We ran r²SCAN on orthorhombic NbRh (Pmma, no. 51) and found that its mean net atomic charge of Nb from Bader analysis is 1.04 e and its mean net atomic charge of Rh from Bader analysis is -1.04 e.

We ran r²SCAN+rVV10 on monoclinic cadmium formate dihydrate (P21/c, no. 14) and found that its mean net atomic charge of Cd from Bader analysis is 1.43 e, its mean net atomic charge of H from Bader analysis is 0.46 e, its mean net atomic charge of C from Bader analysis is 1.69 e and its mean net atomic charge of O from Bader analysis is -1.26 e.

When C14H17ClN2 (P-1) is calculated with r²SCAN+rVV10, the mean net atomic charge of C from Bader analysis is 0.01 e, the mean net atomic charge of H from Bader analysis is 0.13 e, the mean net atomic charge of N from Bader analysis is -0.76 e and the mean net atomic charge of Cl from Bader analysis is -0.76 e.

When orthorhombic IrIn2 (Fddd, no. 70) is calculated with r²SCAN, the mean net atomic charge of Ir from Bader analysis is -1.08 e and the mean net atomic charge of In from Bader analysis is 0.54 e.

When orthorhombic MgCrF5 (Immm, no. 71) is calculated with r²SCAN+U, the mean net atomic charge of Mg from Bader analysis is 1.82 e, the mean net atomic charge of Cr from Bader analysis is 2.10 e and the mean net atomic charge of F from Bader analysis is -0.78 e.

We ran r²SCAN on orthorhombic Dy2TiO5 (Pnma, no. 62) and found that its mean net atomic charge of Dy from Bader analysis is 2.22 e, its mean net atomic charge of Ti from Bader analysis is 2.28 e and its mean net atomic charge of O from Bader analysis is -1.34 e.

When monoclinic FeO3 (C2/m, no. 12) is calculated with r²SCAN+U+rVV10, the mean net atomic charge of Fe from Bader analysis is 1.90 e and the mean net atomic charge of O from Bader analysis is -0.63 e.

When Rb3AlS3 (C2/m) is calculated with r²SCAN+rVV10, the mean net atomic charge of Rb from Bader analysis is 0.81 e, the mean net atomic charge of Al from Bader analysis is 2.33 e and the mean net atomic charge of S from Bader analysis is -1.58 e.

When K3SmGa3B12S12I (P6322) is calculated with r²SCAN, the mean net atomic charge of K from Bader analysis is 0.87 e, the mean net atomic charge of Sm from Bader analysis is 2.04 e, the mean net atomic charge of Ga from Bader analysis is 1.32 e, the mean net atomic charge of B from Bader analysis is 0.47 e, the mean net atomic charge of S from Bader analysis is -1.12 e and the mean net atomic charge of I from Bader analysis is -0.85 e.

When Cd5(BO3)3F (Cm) is calculated with r²SCAN, the mean net atomic charge of Cd from Bader analysis is 1.39 e, the mean net atomic charge of B from Bader analysis is 2.41 e, the mean net atomic charge of O from Bader analysis is -1.49 e and the mean net atomic charge of F from Bader analysis is -0.78 e.

We ran r²SCAN+rVV10 on Ca8BiSb5 (I-4) and found that its mean net atomic charge of Ca from Bader analysis is 1.38 e, its mean net atomic charge of Bi from Bader analysis is -1.70 e and its mean net atomic charge of Sb from Bader analysis is -1.87 e.

When triclinic Sr21Co14O43 (P-1, no. 2) is calculated with r²SCAN+U, the mean net atomic charge of Sr from Bader analysis is 1.60 e, the mean net atomic charge of Co from Bader analysis is 1.60 e and the mean net atomic charge of O from Bader analysis is -1.30 e.

We ran r²SCAN on monoclinic Ca4Mg (C2/m, no. 12) and found that its mean net atomic charge of Ca from Bader analysis is 0.84 e and its mean net atomic charge of Mg from Bader analysis is -3.37 e.

We ran r²SCAN on BaCu4P10 (R3m) and found that its mean net atomic charge of Ba from Bader analysis is 1.38 e, its mean net atomic charge of Cu from Bader analysis is 0.22 e and its mean net atomic charge of P from Bader analysis is -0.22 e.

When monoclinic ZrTe2S6 (C2/m, no. 12) is calculated with r²SCAN+rVV10, the mean net atomic charge of Zr from Bader analysis is 2.18 e, the mean net atomic charge of Te from Bader analysis is 1.28 e and the mean net atomic charge of S from Bader analysis is -0.79 e.

When orthorhombic Sc3Zr13 (Amm2, no. 38) is calculated with r²SCAN, the mean net atomic charge of Sc from Bader analysis is 1.11 e and the mean net atomic charge of Zr from Bader analysis is -0.26 e.

We ran r²SCAN+rVV10 on cubic Fr2KGaCl6 (Fm-3m, no. 225) and found that its mean net atomic charge of Fr from Bader analysis is 0.89 e, its mean net atomic charge of K from Bader analysis is 0.84 e, its mean net atomic charge of Ga from Bader analysis is 1.72 e and its mean net atomic charge of Cl from Bader analysis is -0.72 e.

We ran r²SCAN+rVV10 on monoclinic RbCr3Te5 (C2/m, no. 12) and found that its mean net atomic charge of Rb from Bader analysis is 0.79 e, its mean net atomic charge of Cr from Bader analysis is 1.01 e and its mean net atomic charge of Te from Bader analysis is -0.77 e.

We ran r²SCAN+U on monoclinic Na2MnF5 (P21/c, no. 14) and found that its mean net atomic charge of Na from Bader analysis is 0.91 e, its mean net atomic charge of Mn from Bader analysis is 2.04 e and its mean net atomic charge of F from Bader analysis is -0.77 e.

When Mn(OH)Br (C2/m) is calculated with r²SCAN+U+rVV10, the mean net atomic charge of Mn from Bader analysis is 1.48 e, the mean net atomic charge of O from Bader analysis is -1.35 e, the mean net atomic charge of H from Bader analysis is 0.59 e and the mean net atomic charge of Br from Bader analysis is -0.72 e.

When tetragonal Li4CdAl3 (P-4m2, no. 115) is calculated with r²SCAN, the mean net atomic charge of Li from Bader analysis is 0.85 e, the mean net atomic charge of Cd from Bader analysis is -1.46 e and the mean net atomic charge of Al from Bader analysis is -0.64 e.

When monoclinic Ra2PuO2(PO4)2 (C2/m, no. 12) is calculated with r²SCAN+U, the mean net atomic charge of Ra from Bader analysis is 1.74 e, the mean net atomic charge of Pu from Bader analysis is 2.78 e, the mean net atomic charge of P from Bader analysis is 3.85 e and the mean net atomic charge of O from Bader analysis is -1.40 e.

When monoclinic CaCuP4O12 (C2/c, no. 15) is calculated with r²SCAN+U, the mean net atomic charge of Ca from Bader analysis is 1.69 e, the mean net atomic charge of Cu from Bader analysis is 1.41 e, the mean net atomic charge of P from Bader analysis is 3.88 e and the mean net atomic charge of O from Bader analysis is -1.55 e.

When weberite-type La3TaO7 (Cmcm) is calculated with r²SCAN, the mean net atomic charge of La from Bader analysis is 2.16 e, the mean net atomic charge of Ta from Bader analysis is 3.03 e and the mean net atomic charge of O from Bader analysis is -1.36 e.